gamma-nickel(II) orthosilicate, Al atom occupying a Si lattice site, 1/4 substitution by GGA-PBEsol => substitution energy 0.32 eV
monoclinic hafnium cobalt nickel silicide (HfCoNiSi<sub>2</sub>) in C2/m, Ga atom occupying a Si lattice site (next to 3 Co, 1 Ni and 1 Si), 1/12 substitution by SevenNet-0 (machine-learned potential) => substitution energy 1.12 eV